DFT results

TaW8Mo3 (space group C2/m) by DFT-r2SCAN → elastic modulus c44 167 GPa, elastic modulus c55 130 GPa, elastic modulus c66 132 GPa, elastic modulus c15 -0.1 GPa, elastic modulus c25 0.3 GPa, elastic modulus c35 -1.1 GPa